rev-vdW-DF2 gives the reaction SiClCH3* → CH3* + SiCl* on Ni/Si-terminated NiSi(010) (axes b < a < c) (remark: not checked against measurements) a reaction energy E_rxn, non-interacting separate adsorbates of -0.26 eV. r²SCAN on r²SCAN+rVV10 geometries gives the reaction Se-Se + CH3OH → Se-OCH3 + H-Se of one molecule with one Se-Se bond in GeSe₂ glass (at one 2.31 Å bond picked for a low product, with the attacked Se bonded to 1 Se and 1 Ge, and the leaving Se to 1 Se and 1 Ge at an angle of 108° to the bond) (remark: the same calculation in r2SCAN+rVV10 missed its lab check on reaction energies; a learned potential made the glass) a net reaction energy E_rxn (reference: molecule in vacuum and empty glass matrix, negative values favorable) of 1.01 eV. r²SCAN+rVV10 gives the reaction Si-C + HBr → Si-Br + H-C of one molecule with one Si-C bond in a-SiC:H with 42 at.% H (modeled as Si₄₀C₄₄H₆₀) (mean over 3 typical bonds) (remark: this method missed its lab check on reaction energies; the glass is a bond-switching model; many such bonds gave no path) a net reaction energy E_rxn (reference: molecule in vacuum and empty glass matrix, negative values favorable) of 1.31 eV. RPBE//rev-vdW-DF2 gives the elementary step CoCl₂* → CoCl* + Cl* on CoAl(110) (Al/Co termination, Co precoverage 17.6 nm⁻²) (0.91 nm² cell) (remark: this method puts whole depositions too far uphill; may include the slab's own magnetism; it may split as it lands; an adsorbed state may be short-lived) a reaction energy E_rxn, non-interacting separate adsorbates of -0.12 eV.